Crystal, Symmetry, System, Functional, Remark, Result
Ni3SnGe2, P6/mmm, -, DFT (LDA), -, ρ 8.58 g/cm^3; decomposition energy ΔEd (compound minus competing phases) 49 meV atom⁻¹; N(EF) 0.56 per eV per atom
MoSiO5, "P212121, #19", -, r2SCAN+U+rVV10, -, bulk modulus B0 56 GPa
ScSbO4, "P-421m, #113", -, r2SCAN+rVV10, -, formation energy from the elements -2.61 eV atom⁻¹
Mn7WP12O48, "P1, #1", -, DFT-r2SCAN, the magnetic order is undecided, magnetic moment per atom 0.28 μ_B/atom
half-Heusler SnRhTi, -, -, DFT-r2SCAN, -, ρ 7.72 g/cm^3; decomposition energy ΔEd (compound minus competing phases) 70 meV atom⁻¹; cohesive energy (E_coh) 5.09 eV atom⁻¹; N(EF) 0.88 per eV per atom
BeTiAs2O8, "I-4, #82", -, DFT-HSE06, -, calculated direct gap Eg^dir 5.27 eV; calculated Eg^SOC 5.27 eV; ρ 2.84 g/cm^3; decomposition energy ΔEd (compound minus competing phases) 27 meV atom⁻¹
ScMo2N3, R32, interstitial H, DFT-r2SCAN, -, H binding energy (one added atom) -1.17 eV; relaxation volume of one H interstitial 2.8 Å^3; ΔM_tot of the cell on adding one H atom 0.00 μB
Nb11VB12, Pm, -, DFT-r2SCAN, -, magnetic moment per atom 0.00 μ_B/atom
Ta3In2HS6, "P-3c1, #165", -, r2SCAN+rVV10, -, average volume per atom 20.3 Å3/atom
AgBi2TaTe2O10, P-1, -, DFT-HSE06, -, magnetic moment per atom 0.00 μ_B/atom
Pd3AgO6, "Cmmm, #65", -, DFT-r2SCAN, -, "maximum local magnetic moment 0.31 μB; magnetization 0.08 T; modulus of the electron spin polarization P(EF) 18 %; lowest energy among non-FM spin configurations, referenced to FM 8.4 meV per magnetic atom"
orthorhombic perovskite RhSrO3, -, (001) surface, DFT-r2SCAN, -, vacuum work function 5.10 eV
CuBaSeF, "P4/nmm, #129", (102) surface, DFT-r2SCAN, -, surface energy σ 0.44 J/m^2
Ta2Ra2O7, "Cmcm, #63", -, r2SCAN+rVV10, -, ρ 9.34 g/cm^3; cohesive energy (E_coh) 6.85 eV atom⁻¹
Zn11Cd11NaBO24, "P1, #1", -, B3LYP, -, calculated direct gap Eg^dir 2.04 eV; ρ 5.89 g/cm^3
LaB2C, "Pmma, #51", -, DFT-r2SCAN, -, magnetic moment per atom 0.00 μ_B/atom
Pt3NiWV, "Pmmn, #59", -, DFT-r2SCAN, -, shear modulus G 121 GPa; elastic modulus (E) 315 GPa
Fe2O13N4, "C2, #5", -, r2SCAN+U+rVV10, -, ρ 2.52 g/cm^3; decomposition energy ΔEd (compound minus competing phases) 32 meV atom⁻¹
RbSiF5, "C2, #5", -, DFT-HSE06, -, calculated E_gap 7.85 eV
Nd7CO10, "P-1, #2", -, DFT-r2SCAN, -, formation energy from the elements -3.32 eV atom⁻¹
MoCu8Tl23Br48, "P-1, #2", -, r2SCAN+U+rVV10, -, formation energy from the elements -0.73 eV atom⁻¹
Be2HfYSi2, "P-3m1, #164", -, DFT-r2SCAN, -, mean energy for a set of vacant lattice sites 2.63 eV
AlAg2Ti2, "I4/mmm, #139", (001) surface, DFT-r2SCAN, -, vacuum work function 3.59 eV
V3SnPb2SrTlO12, "P-1, #2", -, DFT-HSE06, -, magnetic moment per atom 0.00 μ_B/atom